{"formula": "wurtzite aluminium nitride", "case": "Ag replacing Al, defects of charge -2, no scattering by free electrons or holes, mean over crystal directions", "xc": "r²SCAN + T-matrix and Boltzmann transport", "remark": "this method missed its lab check on dopants that give free carriers; the defect's scattering is probably a little low", "lattice thermal conductivity κL (300 K, 1e17 defects/cm³) [W/m·K]": 342, "phononic thermal conductivity at 300 K with 1 × 10¹⁸ defects per cubic centimeter [W/m·K]": 326, "phononic thermal conductivity at 300 K with 1 × 10¹⁹ defects per cubic centimetre [W/m·K]": 262, "lattice thermal conductivity at 300 K for a defect concentration of 1 × 10²⁰ cm⁻³ [W/m·K]": 118, "κ_lat(300 K) at a defect concentration of 1×10²¹ cm⁻³ [W/m·K]": 31.7}
{"formula": "monoclinic gallia", "case": "Al replacing Ga, tetrahedral Ga site, neutral charge state, directionally averaged", "xc": "r²SCAN + T-matrix and Boltzmann transport", "remark": "this method missed its lab check", "lattice thermal conductivity κL (300 K, 1e17 defects/cm³) [W/m·K]": 18.7, "phononic thermal conductivity at 300 K with 1 × 10¹⁸ defects per cubic centimeter [W/m·K]": 18.7, "phononic thermal conductivity at 300 K with 1 × 10¹⁹ defects per cubic centimetre [W/m·K]": 18.6, "lattice thermal conductivity at 300 K for a defect concentration of 1 × 10²⁰ cm⁻³ [W/m·K]": 17.9, "κ_lat(300 K) at a defect concentration of 1×10²¹ cm⁻³ [W/m·K]": 14.2}
{"formula": "4H-SiC", "sg": "P63mc", "case": "Y on C's site, 4H polytype, quasi-cubic (k) C site, charge +3, Y relaxed off the site, like an interstitial beside a vacancy, no free-carrier scattering, averaged over directions", "xc": "PBEsol (partly with r²SCAN force constants) + T-matrix and Boltzmann transport", "remark": "the same calculation in r2SCAN missed its lab check on dopants that give free carriers; the defect's scattering is probably a little low; from a small supercell, whose images affect the defect strongly; sensitive to a small gap between the defect's levels", "lattice thermal conductivity κL (300 K, 1e17 defects/cm³) [W/m·K]": 420, "phononic thermal conductivity at 300 K with 1 × 10¹⁸ defects per cubic centimeter [W/m·K]": 387, "phononic thermal conductivity at 300 K with 1 × 10¹⁹ defects per cubic centimetre [W/m·K]": 265, "lattice thermal conductivity at 300 K for a defect concentration of 1 × 10²⁰ cm⁻³ [W/m·K]": 113}
{"formula": "zinc-blende gallium(III) arsenide", "case": "Y replacing Ga, defect conc. 1E20/cm³, charge 0", "xc": "PBEsol (partly with r²SCAN force constants) + T-matrix and Boltzmann transport", "remark": "the same calculation in r2SCAN missed its lab check; from a small supercell, whose images affect the defect strongly", "lattice thermal conductivity κL at 300 K in the mass-only approximation for defect scattering [W/m·K]": 34.8, "κL (300 K, defect IFC perturbation only) [W/m·K]": 17.9}
{"formula": "zinc-blende AlAs", "sg": "F-43m", "case": "H on As's site, charge +2, H relaxed off the site, no free-carrier scattering", "xc": "PBEsol (partly with r²SCAN force constants) + T-matrix and Boltzmann transport", "remark": "the same calculation in r2SCAN missed its lab check on dopants that give free carriers; the defect's scattering is probably a little low", "lattice thermal conductivity κL (300 K, 1e17 defects/cm³) [W/m·K]": 70.2, "phononic thermal conductivity at 300 K with 1 × 10¹⁸ defects per cubic centimeter [W/m·K]": 67.1, "phononic thermal conductivity at 300 K with 1 × 10¹⁹ defects per cubic centimetre [W/m·K]": 49.6, "lattice thermal conductivity at 300 K for a defect concentration of 1 × 10²⁰ cm⁻³ [W/m·K]": 20.4, "κ_lat(300 K) at a defect concentration of 1×10²¹ cm⁻³ [W/m·K]": 6.50}
{"formula": "cubic diamond (carbon)", "case": "substitutional Ge, defect conc. 1E20/cm³, charge 0", "xc": "HSE06 (partly with r²SCAN force constants) + T-matrix and Boltzmann transport", "remark": "the same calculation in r2SCAN missed its lab check", "lattice thermal conductivity (T = 300 K, boundary mean free path Λb = 20 nm) [W/m·K]": 64.3, "lattice thermal conductivity (T = 300 K, boundary mean free path Λb = 100 nm) [W/m·K]": 175, "lattice thermal conductivity (T = 300 K, boundary mean free path Λb = 1000 nm) [W/m·K]": 334}
{"formula": "wurtzite zinc(II) oxide", "sg": "No. 186", "case": "Au replacing Zn, defect charge -1, Au in a relaxed off-site position, scattering by free carriers excluded, 1e20 defects per cm³, mean over crystal directions", "xc": "HSE06 (partly with r²SCAN force constants) + T-matrix and Boltzmann transport", "remark": "the same calculation in r2SCAN missed its lab check on dopants that give free carriers; the defect's scattering is probably a little low", "lattice thermal conductivity (T = 300 K, boundary mean free path Λb = 20 nm) [W/m·K]": 8.37, "lattice thermal conductivity (T = 300 K, boundary mean free path Λb = 100 nm) [W/m·K]": 13.4, "lattice thermal conductivity (T = 300 K, boundary mean free path Λb = 1000 nm) [W/m·K]": 18.5}
{"formula": "cassiterite (stannic oxide)", "case": "Mg replacing Sn, 1E20 defects/cc, defect charge -2, free-carrier scattering off", "xc": "PBEsol (partly with r²SCAN force constants) + T-matrix and Boltzmann transport", "remark": "the same calculation in r2SCAN missed its lab check on dopants that give free carriers; the defect's scattering is probably a little low", "300 K lattice thermal conductivity k⊥c [W/m·K]": 27.3, "κL ∥ c at 300 K [W/m·K]": 37.6}
{"formula": "MgO", "sg": "Fm-3m", "case": "Mn on Mg's site, charge +2, 3 unpaired electrons, no free-carrier scattering", "xc": "HSE06 (partly with r²SCAN force constants) + T-matrix and Boltzmann transport", "remark": "the same calculation in r2SCAN missed its lab check on dopants that give free carriers; the defect's scattering is probably a little low; leaves out scattering by the defect's spin or reorientation", "lattice thermal conductivity κL (300 K, 1e17 defects/cm³) [W/m·K]": 54.8, "phononic thermal conductivity at 300 K with 1 × 10¹⁸ defects per cubic centimeter [W/m·K]": 54.7, "phononic thermal conductivity at 300 K with 1 × 10¹⁹ defects per cubic centimetre [W/m·K]": 53.5, "lattice thermal conductivity at 300 K for a defect concentration of 1 × 10²⁰ cm⁻³ [W/m·K]": 45.5, "κ_lat(300 K) at a defect concentration of 1×10²¹ cm⁻³ [W/m·K]": 26.8}
{"formula": "wurtzite gallium(III) nitride", "case": "Se replacing N, charge state +1, free-carrier scattering neglected, defect concentration 1 × 10²⁰ cm⁻³, directionally averaged", "xc": "PBEsol (partly with r²SCAN force constants) + T-matrix and Boltzmann transport", "remark": "the same calculation in r2SCAN missed its lab check on dopants that give free carriers; the defect's scattering is probably a little low", "κL (300 K, defect IFC perturbation only) [W/m·K]": 144}
{"formula": "diamond cubic elemental silicon", "case": "substitutional Br, 1E20 defects/cc, defect charge +1, free-carrier scattering off", "xc": "HSE06 (partly with r²SCAN force constants) + T-matrix and Boltzmann transport", "remark": "the same calculation in r2SCAN missed its lab check on dopants that give free carriers; rough, as its electronic state depends on the k-points", "lattice thermal conductivity κL at 300 K in the mass-only approximation for defect scattering [W/m·K]": 103, "κL (300 K, defect IFC perturbation only) [W/m·K]": 75.7}
{"formula": "alpha-aluminium oxide", "case": "As replacing O, charge state +5, off-site As (interstitial–vacancy-like), free-carrier scattering neglected, defect concentration 1×10²⁰ cm⁻³, directionally averaged", "xc": "HSE06 (partly with r²SCAN force constants) + T-matrix and Boltzmann transport", "remark": "the same calculation in r2SCAN missed its lab check on dopants that give free carriers; the defect's scattering is probably a little low; rough, as an atom is too loosely held to be harmonic", "lattice thermal conductivity (T = 300 K, boundary mean free path Λb = 20 nm) [W/m·K]": 8.75, "lattice thermal conductivity (T = 300 K, boundary mean free path Λb = 100 nm) [W/m·K]": 12.4, "lattice thermal conductivity (T = 300 K, boundary mean free path Λb = 1000 nm) [W/m·K]": 16.3}